Relaxed structures from a DFT study of cleavage through a sheet of interstitial He in the (100) plane of Cu (Fm-3m); 3.92 He per nm² or 1 per 4 primitive cells of the plane, neutral cell, cut between atomic planes 1.79 Å apart

They can include metastable forms, forms that only their symmetry keeps from distorting, and reference structures, such as a clean host or a free molecule. Many lattices were held, and may come from another functional. Learned potentials proposed many of the starting structures, and made any amorphous part.

A slab (32 Cu and 1 He atoms), relaxed in r2SCAN with the first 8 atoms held:
33
Lattice="5.0534 0 0 0 5.0534 0 0 0 25" pbc="T T F"
Cu 0 0 11.61
Cu 2.527 0 11.61
Cu 0 2.527 11.61
Cu 2.527 2.527 11.61
Cu 1.263 1.263 13.397
Cu 3.79 1.263 13.397
Cu 1.263 3.79 13.397
Cu 3.79 3.79 13.397
Cu 1.271 1.259 6.282
Cu 3.798 1.271 6.283
Cu 1.253 3.785 6.282
Cu 3.779 3.796 6.282
Cu 0 0 8.017
Cu 2.527 0.001 8.016
Cu 2.524 2.528 8.018
Cu 5.052 2.527 8.019
Cu 1.264 1.263 9.817
Cu 3.79 1.264 9.817
Cu 1.261 3.791 9.817
Cu 3.789 3.791 9.817
Cu 0 0.002 15.189
Cu 0 2.529 15.189
Cu 2.526 2.525 15.189
Cu 2.528 5.052 15.189
Cu 1.264 1.265 16.988
Cu 3.791 1.263 16.989
Cu 1.263 3.792 16.989
Cu 3.79 3.79 16.989
Cu 2.527 0.004 18.724
Cu 2.526 2.531 18.724
Cu 5.053 2.525 18.723
Cu 0.001 5.052 18.724
He 1.299 0.749 22.475

A periodic cell of the crystal with a sheet of the guest (32 Cu and 1 He atoms), relaxed in r2SCAN with its height free:
33
Lattice="5.0534 0 0 0 5.0534 0 0 0 14.6576" pbc="T T T"
He 2.485 2.51 0.421
Cu 1.178 1.176 1.04
Cu 3.877 1.185 1.023
Cu 1.184 3.88 1.032
Cu 3.875 3.872 1.017
Cu 2.534 0.002 2.82
Cu 0.003 2.53 2.82
Cu 0.001 0.001 2.914
Cu 2.534 2.53 2.891
Cu 1.271 1.268 4.654
Cu 3.795 1.268 4.657
Cu 1.272 3.792 4.655
Cu 3.795 3.792 4.658
Cu 2.535 0.004 6.442
Cu 0.008 2.53 6.442
Cu 2.535 2.531 6.444
Cu 0.009 0.004 6.452
Cu 1.276 1.271 8.233
Cu 3.796 1.271 8.233
Cu 1.276 3.791 8.233
Cu 3.797 3.792 8.233
Cu 0.012 0.006 10.003
Cu 2.536 0.005 10.017
Cu 0.011 2.531 10.017
Cu 2.537 2.531 10.052
Cu 1.241 1.236 11.819
Cu 3.834 1.233 11.812
Cu 1.24 3.828 11.816
Cu 3.836 3.831 11.809
Cu 2.55 2.537 13.313
Cu 0.007 0.004 13.724
Cu 2.533 0.004 13.726
Cu 0.007 2.53 13.726

A periodic cell of the crystal with a sheet of the guest (32 Cu and 1 He atoms), relaxed in r2SCAN with its height free:
33
Lattice="5.0534 0 0 0 5.0534 0 0 0 14.7078" pbc="T T T"
Cu 3.791 1.267 0.91
Cu 3.786 3.787 0.909
Cu 1.253 1.133 1.21
Cu 1.248 3.908 1.193
Cu 2.547 2.524 2.83
Cu 5.024 2.525 2.832
Cu 2.573 5.047 2.891
Cu 4.999 5.049 2.9
Cu 1.261 1.267 4.643
Cu 1.261 3.782 4.645
Cu 3.786 1.27 4.672
Cu 3.787 3.778 4.672
Cu 2.524 0 6.448
Cu 0.003 2.525 6.447
Cu 2.521 2.527 6.448
Cu 0.003 5.052 6.449
Cu 1.266 1.269 8.237
Cu 3.792 1.267 8.237
Cu 1.265 3.788 8.237
Cu 3.791 3.787 8.237
Cu 0.014 0.002 10.01
Cu 2.522 0.003 10.014
Cu 0.011 2.528 10.039
Cu 2.525 2.529 10.044
Cu 3.801 1.217 11.792
Cu 3.802 3.844 11.787
Cu 1.266 1.242 11.856
Cu 1.267 3.819 11.855
Cu 2.661 2.536 13.465
Cu 4.938 2.534 13.505
Cu 0.005 0.001 13.779
Cu 2.526 0.002 13.776
He 1.317 2.498 14.693
